Calculations on ordered W0.5Mo0.5Te2 [Cmm2, orthorhombic] with HSE06 hybrid DFT yield a computed energy gap of 1.37 eV.
Calculations on La3As2Se [Immm, orthorhombic] with HSE06 hybrid DFT yield a computed energy gap of 0.00 eV.